Q: What does r2SCAN on HSE06 geometries give for C_O-F_O in monoclinic ZrO2 (charge 0, spin 1/2, on the O site with 4 Zr at a mean 2.21 Å and the O site with 3 Zr at a mean 2.09 Å, about C1 symmetry, nucleus: Zr with 5 O at 2.09 to 2.17 Å, 1 F at 2.22 Å and 1 C at 2.24 Å, 2.24 Å from the atom with the most spin) (remark: this charge is never the stable one)?
A: The quadrupole coupling eQVzz/h of ⁹¹Zr is -37.3 MHz and the net spin on the atom (in its Voronoi cell) is 0.061 electrons.